r2SCAN+rVV10 shifted to the HSE06 gap run on orthorhombic Cs2PdSb2 (space group Cmcm, no. 63) finished: refractive index na at 589 nm = 3.41, n (E ∥ b, λ = 589 nm) = 2.99, refractive index for 589 nm light polarised parallel to the c-axis = 3.08
r2SCAN+rVV10 shifted to the HSE06 gap run on orthorhombic CHCl3 (space group Pnma, no. 62) finished: refractive index na at 589 nm = 1.61, n (E ∥ b, λ = 589 nm) = 1.77, refractive index for 589 nm light polarised parallel to the c-axis = 1.77
r2SCAN+rVV10 shifted to the HSE06 gap run on C19H12BrN3O2 (space group P-1) finished: refractive index at 589 nm nearly parallel to a* = 1.67, n(589 nm) at 26° from c = 2.13, refractive index at 589 nm in a direction 6° from the b axis = 2.25
r2SCAN+rVV10 shifted to the HSE06 gap run on monoclinic MgSnAsP (space group Cc, no. 9) finished: n (λ = 589 nm, E at 11° to a) = 3.49, n (E ∥ b, λ = 589 nm) = 3.50, n(589 nm) at 25° from c = 3.56